Calculated properties

compound & functional & remark & 0 K thermochemical threshold energy [eV] \\
\hline
e + SiH2(NH2)2 → H + SiH(NH2)2+ + 2e (dissociative ionization, gas phase) & PBE0-D3(BJ)//ωB97X-D3(BJ) & not checked against measurements & 9.68 \\